WSi$_2$N$_4$ monolayer in contact with Al(111)
functional: r2SCAN+rVV10 with HSE06 band edges
remark: this method failed a lab check: a barrier's change between two contacts, against spectra
electron barrier: 0.800 eV
hole barrier: 1.89 eV

Pm-3n Nb$_3$Ge(100) contact to Cmcm InPO$_4$(011)
functional: r2SCAN+rVV10 with HSE06 band edges
remark: this method failed a lab check: a barrier's change between two metals on one substrate
electron barrier: 1.11 eV
hole barrier: 3.41 eV

Fm-3m TaN(100) on Fm-3m NbN(100)
functional: r2SCAN+rVV10
work of separation: 3.47 J/m²
shortest distance across: 2.21 Å
contact potential: -0.127 eV

P42/mnm RuO2(101) on P63/mmc Tc(10-10)
functional: r2SCAN+rVV10
work of separation: 3.67 J/m²
shortest distance across: 1.98 Å
contact potential: 0.725 eV

monolayer MoS2 on TaSe2
functional: r2SCAN+rVV10
unrelaxed work of separation: 0.301 J/m²
spacing: 3.37 Å
work function of the contact: 5.62 eV
change of vacuum level on adding the sheet: -0.0662 eV

IrNi on amorphous ZrO2
functional: r2SCAN
remark: a learned potential made the glass; this method failed a lab check: effective work function on HfO₂
effective work function: 4.65 eV

Fm-3m Au(111) on Pnnm In$_4$Te$_3$(010)
functional: r2SCAN+rVV10
shortest distance across: 2.68 Å
interface dipole: 0.876 eV

I-42d CaGeN$_2$(100) on P-3m1 BaMg$_2$P$_2$(10-11)
functional: r2SCAN+rVV10
work of separation: 1.25 J/m²
shortest distance across: 2.03 Å
interface dipole: -0.540 eV

Cmcm BaPd(010) contact to I4$_1$22 CdAs$_2$(110)
functional: r2SCAN+rVV10 with HSE06 band edges
remark: this method failed a lab check: a barrier's change between two metals on one substrate
electron barrier: 0.0241 eV
hole barrier: 0.885 eV

TaNb3Te8 (P-6m2)
functional: r2SCAN+rVV10
shear modulus: 22 GPa
Young's modulus: 54 GPa

Fm-3m KBr(100) on P63/mmc BN(0001)
functional: r2SCAN+rVV10 with HSE06 band edges
valence offset (film less substrate): 0.306 eV
conduction offset (film less substrate): 0.305 eV

Ga$_2$AsSb(110)/Cd interface
functional: r2SCAN with HSE06 band edges
remark: this method failed a lab check: a barrier's change between two contacts on one III–V crystal; this method failed a lab check: a barrier's change between two nitrides or other such compounds on Si or Ge
electron barrier: 0.255 eV
hole barrier: 0.157 eV

AlSb/In$_{0.6875}$Ga$_{0.3125}$P$_{0.3125}$Sb$_{0.6875}$ heterostructure on AlSb(001)
functional: HSE06 + spin-orbit coupling
hole barrier from the first layer into the second: -0.346 eV
computed first layer's gap: 1.54 eV

Pnma InSbS$_3$(001) on a Pmn2$_1$ AgCu$_2$PS$_4$(010) substrate
functional: r2SCAN+rVV10 with HSE06 band edges
valence offset (film less substrate): -0.507 eV
conduction offset (film less substrate): -0.849 eV

P6$_3$/mmc Ta$_2$AlC(0001) on P6$_3$/mmc Nb$_2$AlC(0001)
functional: r2SCAN+rVV10
work of separation: 6.56 J/m²
shortest distance across: 3.04 Å
contact potential: 0.285 eV

P4$_1$2$_1$2 TeO$_2$(110) on R-3m RbLaSe$_2$(0001), coincidence cell 2
functional: r2SCAN+rVV10
work of separation: 0.922 J/m²
shortest distance across: 2.54 Å
interface dipole: 2.35 eV